Calculated properties

With DFT (PBEsol), we obtain for W4MoN5 (space group P-6m2) (+2% uniaxial strain along [0001]) an avg. transverse strain εT of -0.580 %.
With DFT (PBEsol), we obtain for ordered CdS0.25Se0.25Te0.5 (space group P3m1) (uniaxial strain ε = +1% along [0001]) an avg. transverse strain εT of -0.318 %.
Calculations on Ti4NbN5 (space group R-3m) (uniaxial strain ε = +1.6% along [0001]) with DFT (PBEsol) yield an avg. transverse strain εT of -0.464 %.
Calculations on NiAl3 (nickel trialuminide) (space group R-3m) (uniaxial strain ε = +0.75% along [0001]) with DFT (PBE) yield an avg. transverse strain εT of -0.261 %.
Calculations on Sr2RuNbO6 (space group P4/mmm) (uniaxial strain ε = -1% along [110]) with DFT (PBE) yield an avg. transverse strain εT of 0.309 %.
With DFT (PBEsol), we obtain for Sc2O3 (scandium oxide) (space group R3m) (uniaxial strain ε = -0.5% along [1-100]) an avg. transverse strain εT of 0.203 %.
With DFT (PBE), we obtain for α-titanium (uniaxial strain ε = +1% along [1-100]) an avg. transverse strain εT of -0.339 %.
Calculations on Sn3Pb3Si2 (space group P3m1) (uniaxial strain ε = -1% along [1-100]) with DFT (PBE) yield an avg. transverse strain εT of 0.252 %.
With DFT (PBEsol), we obtain for Li5AgCl6 (space group P-3m1) (uniaxial strain ε = -4.5% along [1-100]) an avg. transverse strain εT of 1.279 %.
Calculations on Cd4Hg2STe5 (space group P3m1) (uniaxial strain ε = -2% along [0001]) with DFT (PBE) yield an avg. transverse strain εT of 0.603 %.
With DFT (PBE), we obtain for Co2NiSi6 (space group I4/mmm) (uniaxial strain ε = -1% along [110]) an avg. transverse strain εT of 0.378 %.
With DFT (PBE), we obtain for Li8HfO6 (space group R-3) (uniaxial strain ε = +1% along [0001]) an avg. transverse strain εT of -0.229 %.
Calculations on h-boron nitride (space group P63/mmc) (uniaxial strain ε = +3% along [0001]) with r2SCAN+rVV10 yield an avg. transverse strain εT of 0.009 %.
Calculations on MoReS2Te2 (space group P3m1) (uniaxial strain ε = +0.8% along [0001]) with PBE+D3(BJ) yield an avg. transverse strain εT of -0.095 %.
Calculations on SrFeCO2 (space group P4/mmm) (uniaxial strain ε = +1.5% along [001]) with DFT (PBE) yield an avg. transverse strain εT of -0.303 %.
Calculations on chalcopyrite ZnSnP2 (space group I-42d) (-3% uniaxial strain along [001]) with DFT (PBEsol) yield an avg. transverse strain εT of 1.050 %.